First-principles data

DFT-r2SCAN gives monoclinic Rh4As4Te3S (space group Cm) a frequency of the lowest Γ-point optical mode (negative values denote imaginary frequencies) of 109.6 cm⁻¹.
DFT-PBEsol gives LiRhSe2 (space group R-3m) a frequency of the lowest Γ-point optical mode (negative values denote imaginary frequencies) of 133.7 cm⁻¹, a threshold energy for strong absorption (10 per micrometer) of 1.031 eV, a R at 589 nm of 45.97 %, a 589 nm refractive index of 3.765, an optical extinction coefficient at a wavelength of 589 nm of 2.273 and a 193 nm refractive index of 1.865.